PBEsol predicts that a (112̄0)-oriented rhombohedral WTi₂VC₄ surface [R3m] (7.5 Å thick layer) has a density of states within about 0.2 eV of the Fermi energy of 0.410 states/eV per atom.

r2SCAN gives the (11-20) surface of Ag5Al3 [R3m] (4.4 Å film) a density of states within about 0.2 eV of the Fermi energy of 0.470 states/eV per atom.

r2SCAN predicts that a (001)-oriented orthorhombic Ca₃InGa surface [Cmcm] (10.5 Å thick layer) has a density of states within about 0.2 eV of the Fermi energy of 0.599 states/eV per atom.

optB88-vdW predicts that a (100)-oriented tetragonal YPd₂Ge₂ surface [I4/mmm] (6.3 Å thick layer) has a density of states within about 0.2 eV of the Fermi energy of 0.794 states/eV per atom.

SCAN+rVV10 gives a (010)-oriented orthorhombic TiIr₂ surface [Cmmm] (5.9 Å thick layer) a density of states within about 0.2 eV of the Fermi energy of 1.016 states/eV per atom.

HSE06 predicts that a (100)-oriented monoclinic W₆Ag surface [C2/m] (9.4 Å thick layer) has a density of states within about 0.2 eV of the Fermi energy of 0.578 states/eV per atom.

r2SCAN predicts that a (110)-oriented tetragonal Ba₈Ca surface [I4/mmm] (9.0 Å thick layer) has a density of states within about 0.2 eV of the Fermi energy of 1.500 states/eV per atom.

r2SCAN predicts that orthorhombic IrIn₃ [Cmcm] has a density of states within about 0.2 eV of the Fermi energy of 0.358 states/eV per atom.

LDA gives a (100)-oriented tetragonal MoCr₃Rh₄ surface [I4/mmm] (5.6 Å thick layer) (remark: not the ground state; doubtful) a density of states within about 0.2 eV of the Fermi energy of 1.320 states/eV per atom, a spin polarisation near the Fermi level of 5.01 % and a maximum site-projected spin moment of 2.621 Bohr magnetons.

r2SCAN gives a (010)-oriented orthorhombic Ti₆RuCu₅ surface [Cmm2] (6.5 Å thick layer) a density of states within about 0.2 eV of the Fermi energy of 0.726 states/eV per atom.

HSE06 predicts that a film with its surfaces parallel to the (001) planes of CaLaSi₂ (roughly 13 angstroms thick, using the ordered phase's crystallographic axes) has a density of states within about 0.2 eV of the Fermi energy of 0.361 states/eV per atom.

r²SCAN+rVV10 predicts that a (100)-oriented tetragonal FePdP surface [P4/nmm] (7.2 Å thick layer) has a density of states within about 0.2 eV of the Fermi energy of 0.586 states/eV per atom and a maximum site-projected spin moment of 2.635 Bohr magnetons.

PBEsol predicts that a (100)-oriented orthorhombic TiNiAs surface [Pnma] (12.3 Å thick layer) has a density of states within about 0.2 eV of the Fermi energy of 0.757 states/eV per atom.

PBEsol predicts that a (112̄0)-oriented hexagonal Zr₄AuGaN₂ surface [P6̄m2] (4.9 Å thick layer) has a density of states within about 0.2 eV of the Fermi energy of 0.673 states/eV per atom.

HSE06 predicts that tetragonal LaRuGe₃ [I4mm] has a density of states within about 0.2 eV of the Fermi energy of 0.303 states/eV per atom.

AM05 predicts that a (110)-oriented tetragonal Pt₄AuCu surface [P4/mmm] (9.8 Å thick layer) has a density of states within about 0.2 eV of the Fermi energy of 1.278 states/eV per atom.

HSE06 predicts that the (110) surface of Mn2TiS4 [C2/m] (9.4 Å film) has a density of states within about 0.2 eV of the Fermi energy of 0.198 states/eV per atom, a spin polarisation near the Fermi level of 98.78 % and a maximum site-projected spin moment of 4.104 Bohr magnetons.

r2SCAN gives a (110)-oriented tetragonal CoPt₂Pd surface [P4/mmm] (7.6 Å thick layer) a density of states within about 0.2 eV of the Fermi energy of 0.904 states/eV per atom, a spin polarisation near the Fermi level of -36.13 % and a maximum site-projected spin moment of 2.321 Bohr magnetons.

HISS gives a (0001)-oriented trigonal Pt₇Pd₂ surface [P3̄1m] (13.5 Å thick layer) a density of states within about 0.2 eV of the Fermi energy of 1.119 states/eV per atom.

r²SCAN+rVV10 gives tetragonal MgCo₅Ga₄ [P4/mmm] a density of states within about 0.2 eV of the Fermi energy of 0.336 states/eV per atom.

r2SCAN gives a (110)-oriented tetragonal Ti₂TaSn surface [P4/mmm] (9.6 Å thick layer) a density of states within about 0.2 eV of the Fermi energy of 1.047 states/eV per atom.

r2SCAN predicts that a (001)-oriented tetragonal titanium aluminide surface [I4₁/amd] (8.7 Å thick layer) has a density of states within about 0.2 eV of the Fermi energy of 0.759 states/eV per atom.

r2SCAN predicts that a (110)-oriented orthorhombic ZrRuIn surface [Cmcm] (8.1 Å thick layer) has a density of states within about 0.2 eV of the Fermi energy of 0.598 states/eV per atom.

r²SCAN+D3(BJ) gives the (101) surface of CaCu4Zn4 [I4/m] (3.8 Å film) (remark: doubtful) a density of states within about 0.2 eV of the Fermi energy of 0.272 states/eV per atom.

HSE06 gives orthorhombic sodium ozonide [Imm2] a density of states within about 0.2 eV of the Fermi energy of 0.212 states/eV per atom and a mean Fermi velocity ⟨vF⟩ of 3.517 10⁵ m/s.

r²SCAN+SOC predicts that a (001)-oriented tetragonal Nb₂W surface [I4/mmm] (9.7 Å thick layer) has a density of states within about 0.2 eV of the Fermi energy of 1.198 states/eV per atom.

HSE12s predicts that a (100) film of Y2Zn2Al (about 10 Å thick (on the ordered crystal's own axes), with Gd for the outermost Y) has a density of states within about 0.2 eV of the Fermi energy of 0.636 states/eV per atom, a spin polarisation near the Fermi level of -11.22 % and a maximum site-projected spin moment of 7.361 Bohr magnetons.

PBEsol gives a (100)-oriented tetragonal WPt₄Cu₃ surface [I4/mmm] (5.8 Å thick layer) a density of states within about 0.2 eV of the Fermi energy of 0.813 states/eV per atom.

PBEsol+SOC gives the (100) surface of Mn4RhCo3 [I4/mmm] (4.0 Å film) a density of states within about 0.2 eV of the Fermi energy of 1.206 states/eV per atom, a maximum site-projected spin moment of 3.863 Bohr magnetons and a max. abs. orbital moment on a single atom of 0.141 Bohr magnetons.

PBEsol predicts that the (001) surface of PdCu2 [I4/mmm] (17.8 Å film) has a density of states within about 0.2 eV of the Fermi energy of 0.318 states/eV per atom.

PBEsol gives the (101) surface of V4MoIr5 [P4/mmm] (10.8 Å film) a density of states within about 0.2 eV of the Fermi energy of 0.939 states/eV per atom.

HSE06 gives a film with its surfaces parallel to the (001) planes of AlSn₄ (thickness ≈ 13 Å) (remark: doubtful) a density of states within about 0.2 eV of the Fermi energy of 0.404 states/eV per atom.